Simulation summary

1. rhombohedral Y₄Zn₃Ga in R-3m, rhombohedral: LDA (remark: doubtful: it includes the strain energy of another functional's geometry) ΔE_f -0.4 eV atom⁻¹
2. orthorhombic ordered NbW₀.₅Mo₂.₅ in Imm2, orthorhombic: HSE06 (remark: doubtful: it includes the strain energy of another functional's geometry) ΔE_f -0.1 eV atom⁻¹
3. orthorhombic Fe₂Rh₅Si in Pbam, orthorhombic: BEEF-vdW ΔE_f -0.3 eV atom⁻¹
4. orthorhombic Pt₃Cu₅ in Cmmm, orthorhombic: SevenNet-l3i5 (machine-learned potential) ΔE_f -0.2 eV atom⁻¹
5. cubic Ce₃GeN in Pm-3m, cubic: PET-OMat-S (machine-learned potential) ΔE_f -0.9 eV atom⁻¹
6. monoclinic ZrS₂O₈ in C2/m, monoclinic: r²SCAN+rVV10 ΔE_f -2.0 eV atom⁻¹; vs experiment: ZrS2O8 (Pnma): formation enthalpy -2217.1 kJ/mol, or -2.089 eV/atom (298 K)
7. monoclinic Fe₂Pt₃Co₂ in C2/m, monoclinic: PBEsol ΔE_f -0.1 eV atom⁻¹
8. tetragonal LaYBi₂ in P4/mmm, tetragonal: HSE06 ΔE_f -1.2 eV atom⁻¹
9. orthorhombic AuCuNiSn in Ama2, orthorhombic: PET-OMat-S (machine-learned potential) ΔE_f -0.1 eV atom⁻¹
10. Ta3NbMo2 in I4/mmm, I4/mmm order with 67% unlike pairs: r2SCAN ΔE_f -0.1 eV atom⁻¹
11. tetragonal MgZn₂HgSe₄ in I-4, tetragonal: r2SCAN ΔE_f -0.8 eV atom⁻¹
12. tetragonal MgNiGa in I4mm, tetragonal: RPA@r²SCAN (remark: doubtful: it includes the strain energy of another functional's geometry) ΔE_f -0.3 eV atom⁻¹
13. VMnCoPd in Pmmm: RPA@PBEsol (remark: doubtful: it includes the strain energy of another functional's geometry) ΔE_f -0.1 eV atom⁻¹
14. tetragonal Nb₂Fe₂In in P4/mbm, tetragonal: PBEsol ΔE_f 0.0 eV atom⁻¹
15. ilmenite-type zinc metatitanate: LDA (remark: doubtful: it includes the strain energy of another functional's geometry) ΔE_f -2.7 eV atom⁻¹; vs experiment: formation enthalpy -309.1 kcal/mol (298 K)
16. tetragonal Fe₉Co₂Ni in P4/mmm, tetragonal: PBEsol ΔE_f 0.0 eV atom⁻¹
17. rhombohedral InGaPSb in R3m, rhombohedral: WC (remark: doubtful: it includes the strain energy of another functional's geometry) ΔE_f -0.1 eV atom⁻¹
18. trigonal CGe₈Si₃ in P3m1, trigonal: MS1 (remark: doubtful: it includes the strain energy of another functional's geometry) ΔE_f 0.3 eV atom⁻¹
19. cubic Pd₆Cu₂B in Fm-3m, cubic: r2SCAN ΔE_f -0.1 eV atom⁻¹
20. SAsF3 in Pnma: rev-vdW-DF2 (remark: doubtful: it relaxed to a cell whose proportions differ from the given one's by over 8%) ΔE_f -0.7 eV atom⁻¹
21. HfSi in F-43m: PBEsol ΔE_f 0.6 eV atom⁻¹; vs experiment: HfSi (Pnma): formation enthalpy -142 kJ/mol, or -0.737 eV/atom (298 K)
22. monoclinic RhIn in C2/m, monoclinic: PET-OMat-S (machine-learned potential) ΔE_f -0.3 eV atom⁻¹
23. monoclinic PbHgS₂ in C2/m, monoclinic: PBEsol ΔE_f -0.3 eV atom⁻¹
24. orthorhombic Zr₄Ti₂TaBi in Amm2, orthorhombic: vdW-DF (remark: doubtful: it includes the strain energy of another functional's geometry) ΔE_f 0.0 eV atom⁻¹